Cd5HgSe2Te4 in P3m1, bismuth dopant on a selenium site (site 2 of 2), substitution level 1/6 by HSE06 => highest spin moment of any atom 0.283 Bohr magnetons
zinc-blende BP, neutral phosphorus vacancy, supercell of 32 atoms by PBE+D3(BJ) => highest spin moment of any atom 0.094 Bohr magnetons